First-principles data

| Formula | System | Method | Remark | Result |
|---|---|---|---|---|
| HBr adsorbed on fluorinated bixbyite Y2O3(111), with 9.3 F per nm² | coverage 0.52 per nm², reacted: split into Br (on Y) and H (on O), 1 Br-H bond opened | r²SCAN+rVV10 | not checked against measurements; one of several forms of this termination; other products may be lower | reactive adsorption energy from the gas (negative if exothermic) -1.79 eV |
| am-Ta₂O₅ with a surface OH concentration of 4.7 per nm² | Ta atom (in Cl3Ta; bonded to 3 Cl, and to 3 O of the surface) of the adsorbed product of the step O-H* + O-TaCl4* → (O)2TaCl3* + HCl (earlier: TaCl5 binds at O-H and loses Cl as HCl), at a coverage of 0.79/nm² | PBEsol ΔSCF on r²SCAN+rVV10 geometries | not checked against measurements; one small patch, and a learned potential made the glass; the surface is metastable, as it has a lower form; the product may have lower forms; less sure for a transition metal in a compound | core-level Ta 4f7/2 binding-energy shift (relative to Ta bonded to 5 Cl in gaseous TaCl5) -3.18 eV |